NiCoO2 [No. 166] / r2SCAN+U / magnetic moment 0.25 μ_B/atom
BaFe2Se4 [No. 97] / r2SCAN meta-GGA / magnetic moment 0.00 μ_B/atom
Cu2IrO4 [No. 2] / r2SCAN meta-GGA / crystallographic density Dx 7.54 g/cm^3 / energy above the lowest-energy combination of other phases 147 meV/atom / cohesive energy 4.45 eV/atom / electronic DOS g(EF) 0.09 per eV per atom
MgNiGe3As4 [No. 194] / r2SCAN+rVV10 / magnetic moment 0.00 μ_B/atom
Sn4C [No. 164] / r2SCAN meta-GGA / magnetic moment 0.00 μ_B/atom
Ba3IrO5 [No. 127] / r2SCAN meta-GGA / V/N 16.8 Å³ per atom
BaMg2Sb2 [P-3m1] / HSEsol / calculated minimum direct energy gap 2.16 eV / calculated band gap with SOC 1.08 eV / crystallographic density Dx 4.51 g/cm^3 / energy above the lowest-energy combination of other phases -111 meV/atom; vs experiment: density = 4.47 g/cm³ (Al2CaSi2 type, X-ray density)
Fe6H [No. 12] / r2SCAN meta-GGA / crystallographic density Dx 7.67 g/cm^3 / energy above the lowest-energy combination of other phases 17 meV/atom / cohesive energy 4.32 eV/atom / electronic DOS g(EF) 0.57 per eV per atom
PtSnO3(CO3) [P1] / r2SCAN+rVV10 / V/N 11.2 Å³ per atom
GaMo3O6 [No. 148] / r2SCAN meta-GGA / calculated minimum direct energy gap 0.40 eV
Y2AgIn2 [P63/mmc] / r2SCAN meta-GGA / formation enthalpy -0.46 eV/atom
ZrCo2Ag [No. 51] / r2SCAN meta-GGA / V/N 15.4 Å³ per atom
spinel MgSc2Se4 [No. 227] / r2SCAN meta-GGA / B0 63 GPa
NbRh2Pd [No. 166] / r2SCAN meta-GGA / magnetic moment 0.00 μ_B/atom
ZrTi2Nb [No. 164] / r2SCAN meta-GGA / formation enthalpy 0.04 eV/atom
Sb3Te7 [C2/m] / r2SCAN+rVV10 / V/N 32.5 Å³ per atom
Mo3Si4N9 [No. 187] / r2SCAN meta-GGA / formation enthalpy -1.01 eV/atom
CuNi2PtO5 [No. 12] / r2SCAN+U (remark: the magnetic order is undecided) / maximum magnetic moment on an individual atom 1.67 μ_B / μ0M 0.00 T / absolute value of the spin polarization at EF 35 %
monoclinic Y2O3 [C2/m], no spin / r2SCAN+U / calculated minimum direct energy gap 4.78 eV; vs experiment: Y2O3 (cubic, Ia-3): band gap = 5.6 eV
GaGeF7 [No. 14], treated as non-magnetic / r2SCAN+U+rVV10 / crystallographic density Dx 4.52 g/cm^3
ZnAl2SiN4 [I-42m] / r2SCAN meta-GGA / V/N 10.3 Å³ per atom
MgV2O3 [No. 71] / r2SCAN+U / rigidity modulus 109 GPa / elastic modulus 272 GPa
orthorhombic SrTcO3 / r2SCAN meta-GGA / V/N 12.4 Å³ per atom
Sc2Ge5 [No. 65] / r2SCAN meta-GGA / V/N 20.7 Å³ per atom